Calculated properties

formula, symmetry, case, method, remark, result
amorphous indium zinc oxide with an atomic In:Zn ratio of 1:5, -, "Zn atom (neighbours O at 1.97, 1.98 and 2.00 Å; nearest metal Zn at 2.81 Å; 1.9 Å from the defect) at an O vacancy with one H 2.0 Å away (charge 0; as H on metal; the missing O was bonded to 4 Zn; the metals nearest to the vacant site are Zn at 1.9 Å, Zn at 1.9 Å, Zn at 2.3 Å, Zn at 2.4 Å and Zn at 3.4 Å)", r2SCAN meta-GGA, not checked against measurements; a learned potential made the glass; it may ionize in a larger cell; the isotropic part lacks core polarization; this form is never the stable one in HSE06, isotropic HFCC of ⁶⁷Zn 209 MHz; smallest-magnitude principal value of the ⁶⁷Zn hyperfine tensor 201 MHz; intermediate-magnitude principal value of the ⁶⁷Zn hyperfine tensor 202 MHz; ⁶⁷Zn hyperfine principal value (largest in magnitude) 224 MHz
"HBr adsorbed on zinc-blende ZnS(110), with one H2S for each top Zn, a third of them split into SH and H", -, "coverage 0.82 per nm², reacted: split into Br (on Zn) and H (on S), 1 Br-H bond opened", ωB97M-V//r2SCAN+rVV10, not checked against measurements; other products may be lower, "reaction energy for chemisorption from the gas, with reaction at the surface (negative = exothermic) -0.72 eV"
bare monoclinic HfO2(001), -, "surface Hf atom (bonded to 6 O, and to F of the adsorbate; 1.2 Å below the adsorbate-free surface's top heavy atom) beside reacted NF3 (split into N (on O) and 3 × F (on Hf)), coverage 0.95 per nm²", PBEsol ΔSCF on r2SCAN+rVV10 geometries, "its lab check passed, but had no case like this; the surface is metastable, as it has a lower form; its calibration, in a metal, may not carry over; other products may be lower; less sure for a transition metal in a compound", binding energy Eb of the hafnium 4f7/2 level with respect to the vacuum level of the surface without adsorbates (calibrated to one measured line) 21.86 eV
surface reaction SiH(CH3)3_ads → SiH(CH3)2_ads + CH3_ads on Ru(0001) with an O precoverage of 9.8 × 10¹⁴ atoms/cm², -, slab cell with a surface area of 1.02 nm², rev-vdW-DF2, "this method missed its lab check on clean surfaces' barriers; the barrier may be too high, as the path starts above the reactants' lowest state; the layer rearranges into a higher form than its reference, and a lower one may exist; DFT didn't follow the whole path; the clean surface's value is doubtful", difference in gas-referenced transition-state energy between the covered and clean surfaces (covered − clean) -0.13 eV
Ta4N3, I4/mmm, "Ni migration by the interstitial mechanism, vacancy-ordered rock-salt structure", r2SCAN meta-GGA, not checked against measurements; the ideal crystal is unstable in this method; a lower path may be missing, "Em in the (001) plane 4.04 eV; upper bound on the barrier to 3D long-range migration, Em 4.30 eV; transition-state solution energy of Ni, highest saddle, vs. elemental bulk Ni 6.47 eV"
amorphous indium gallium oxide with an atomic In:Ga ratio of 3:1, -, "mean spectrum of 64 random O atoms, no defects, spectrum broadened by 1 eV and calibrated in energy to the experimental ZnO peak", r2SCAN with half a core hole, such values missed their lab check; a learned potential made the glass, O K-edge onset energy (σ = 0.25 Mb) 531.67 eV; normalized first moment of the O K-edge XAS spectrum over 528–548 eV 538.60 eV; energy position of peak 1 of 2 in the O K-edge X-ray absorption near-edge structure 534.0 eV; energy of the 2nd of 2 maxima in the oxygen K-edge X-ray absorption spectrum 538.5 eV
diffusion of cobalt along the Σ5 (310)[001] symmetrical tilt grain boundary in body-centered cubic niobium, -, -, r2SCAN meta-GGA, "this method missed its lab check; metastable, as the host can rebuild around the defect", "activation energy for diffusion along [001] (including any defect formation energy) 0.05 eV; activation energy for diffusion along [1-30] (including any defect formation energy) 0.05 eV; activation energy difference relative to bulk diffusion, along the easiest direction -2.03 eV; lowest grain-boundary diffusion activation energy relative to bulk, including the segregation energy -2.14 eV"
thermal ALD of Mo5Si3 on Si-terminated Mo5Si3(110) using Mo(CO)6 and then SiH3CH3, -, "doses: 10 Pa for 2 s then 100 Pa for 10 s, with 5 s purges", a mean-field microkinetic model on rev-vdW-DF2 (worse than guessing on published processes), "this model missed its lab check; growth from the precursor alone may be false; the model has no sink for the precursor's carbon, so any that stays limits growth; saturation is unsure, as dense layers rebuild the surface; no growth of Mo5Si3, with solid C favoured; that may be false, as this functional puts deposition too far uphill", net number of Mo atoms deposited per unit area per cycle at 400 °C 0.00 atoms/nm²; net number of Si atoms deposited per unit area per cycle at 400 °C 0.00 atoms/nm²